Calculated properties

triclinic BaMoF₆ (P1̄, triclinic) by r²SCAN+U -> electron eff. mass (6° off the (100) normal) 8.2 m_0, electron effective mass at 18° from the b axis 11 m_0, electron effective mass at 22° from the normal to the ab plane 35 m_0
SrFeCmO4 (I4mm) by r²SCAN+U -> electron effective mass in the ab plane 17 m_0, me* along c 11 m_0